Calculated properties

Calculations on solid In(dmap)2(Me) (molecular crystal, space group P-1, 2 formula units per primitive cell, hypothetical packing copied from the Ga analogue) with r2SCAN-D4//rev-vdW-DF2 (remark: the same calculation in rev-vdW-DF2 missed its lab check on differences between like compounds) yield an energy of sublimation in the static-lattice approximation of 99.0 kJ/mol, a molar enthalpy of sublimation at T = 298 K, taken as the electronic sublimation energy minus 2RT of 94.0 kJ/mol and a D4 dispersion contribution to the static sublimation energy of 60.9 kJ/mol. With rev-vdW-DF2, we obtain for solid La(C13H23)3 (C13H23 has SMILES C=C(C=C([CH2-])C(C)(C)C)C(C)(C)C) (molecular crystal, space group P-1, 2 formula units per primitive cell) (remark: this method missed its lab check on differences between like compounds; this functional's sublimation energies depend on the pseudopotentials) an energy of sublimation in the static-lattice approximation of 172.9 kJ/mol, a molar enthalpy of sublimation at T = 298 K, taken as the electronic sublimation energy minus 2RT of 168.0 kJ/mol, a ΔE (crystal → unrelaxed gas-phase molecules) of 177.6 kJ/mol and a ΔE_intra (crystal conformation → relaxed gas-phase conformation) of -4.7 kJ/mol. With PBE0-D4//rev-vdW-DF2, we obtain for solid Al(C16H27N2)(Me)2 (C16H27N2 has SMILES CC(C)(C)C[N-]c1ccccc1NCC(C)(C)C) (molecular crystal, space group P-1, 2 formula units per primitive cell) (remark: the same calculation in rev-vdW-DF2 missed its lab check on differences between like compounds) an energy of sublimation in the static-lattice approximation of 112.5 kJ/mol, a molar enthalpy of sublimation at T = 298 K, taken as the electronic sublimation energy minus 2RT of 107.5 kJ/mol and a D4 dispersion contribution to the static sublimation energy of 119.5 kJ/mol. Calculations on the sublimation 1/2 Cu2(C8H17N2O)2(s) → CuC8H17N2O(g) (C8H17N2O has SMILES COC(=NC(C)C)[N-]C(C)C) (molecular crystal, space group P-1, 4 formula units per primitive cell) with PBE0-D4//rev-vdW-DF2 (remark: the same calculation in rev-vdW-DF2 missed its lab check on differences between like compounds) yield an energy of sublimation in the static-lattice approximation of 287.6 kJ/mol and a molar enthalpy of sublimation at T = 298 K, taken as the electronic sublimation energy minus 2RT of 282.6 kJ/mol. Calculations on solid Nb(C9H20N3)(NMe2)4 (C9H20N3 has SMILES CCN=C([N-]C(C)(C)C)N(C)C) (molecular crystal, space group P21/c, 4 formula units per primitive cell, hypothetical packing copied from the Ta analogue) with r2SCAN+rVV10//rev-vdW-DF2 (remark: the same calculation in rev-vdW-DF2 missed its lab check on differences between like compounds) yield an energy of sublimation in the static-lattice approximation of 131.4 kJ/mol and a latent heat of sublimation at 298 K of 128.8 kJ/mol. With r2SCAN+rVV10//rev-vdW-DF2, we obtain for solid C16H41N3Si3 (SMILES CC(C)N=C(N(C(C)C)[Si](C)(C)C)N([Si](C)(C)C)[Si](C)(C)C) (molecular crystal, space group P-1, 2 formula units per primitive cell) (remark: the same calculation in rev-vdW-DF2 missed its lab check on differences between like compounds) an energy of sublimation in the static-lattice approximation of 114.6 kJ/mol and a molar enthalpy of sublimation at T = 298 K, taken as the electronic sublimation energy minus 2RT of 109.6 kJ/mol. Calculations on solid Zn(C7H9N)2(C2H3OS)2 (C7H9N has SMILES Cc1cncc(C)c1, C2H3OS has SMILES CC(=O)[S-]) (molecular crystal, space group P-1, 2 formula units per primitive cell) with r2SCAN+rVV10//rev-vdW-DF2 (remark: the same calculation in rev-vdW-DF2 missed its lab check on differences between like compounds) yield an energy of sublimation in the static-lattice approximation of 194.5 kJ/mol and a molar enthalpy of sublimation at T = 298 K, taken as the electronic sublimation energy minus 2RT of 189.5 kJ/mol. With rev-vdW-DF2, we obtain for solid Mo(dmamp)2(NtBu)2 (molecular crystal, space group P-1, 2 formula units per primitive cell, hypothetical packing copied from the W analogue) (remark: this method missed its lab check on differences between like compounds; this functional's sublimation energies depend on the pseudopotentials) an energy of sublimation in the static-lattice approximation of 130.3 kJ/mol, a molar enthalpy of sublimation at T = 298 K, taken as the electronic sublimation energy minus 2RT of 125.3 kJ/mol, a ΔE (crystal → unrelaxed gas-phase molecules) of 143.4 kJ/mol and a ΔE_intra (crystal conformation → relaxed gas-phase conformation) of -13.1 kJ/mol.